Simulation summary

Formula & Case & Method & Remark & Result \\
\hline
7 atomic layers of N-terminated rocksalt TiN(111) sandwiched between C40 VSi2(0001) electrodes & layers named in order from the bottom, domain matching 3:7:3 in surface cells, strain within 0.6%, close-packed rows offset in azimuth by 18° then 18° relative to the preceding layer & DFT-r2SCAN & this method missed its lab check; an idealized interface; a lower structure may exist & lower-interface work of adhesion, VSi2/TiN 2.57 J/m² \\
Ru(0001) / 7-atomic-plane TaN(111) (rock salt, N termination) / Ru(0001), with hcp Ru & layers named in order from the bottom, domain matching 4:3:4 in surface cells, strain within 0.3%, close-packed rows offset in azimuth by 30° then 30° relative to the preceding layer & DFT-r2SCAN & this method missed its lab check; an idealized interface; a layer is distorted or partly rebuilt; counted to the lower form of the bare face & work of adhesion (W_adh) of the TaN interlayer to the lower Ru 1.68 J/m²; work of adhesion Wad of the interface between TaN and the top Ru layer 1.68 J/m² \\